Simulation summary

LAK with a full core hole on r²SCAN geometries gives an O atom (neighbours In at 2.07 Å (which has 6 O), In at 2.10 Å (5 O), In at 2.12 Å (5 O); 2.43 Å from the defect) at an O vacancy (charge +2; the missing O was bonded to 2 In, 1 Ga and 1 Zn; nearest metals Zn at 2.2 Å, In at 2.5 Å, In at 2.6 Å, Ga at 3.0 Å and Ga at 3.3 Å) in InGaZnO4 (amorphous, low density, 5.53 g/cm³) (1 eV broadening, energy scale calibrated to ZnO's measured peak) (remark: not checked against measurements; a learned potential made the glass; includes a lasting rearrangement of the glass) a peak cross-section of the O K-edge absorption (1st of 2 peaks) of 0.73 Mb and a peak cross-section of the O K-edge absorption (2nd of 2 peaks) of 0.84 Mb.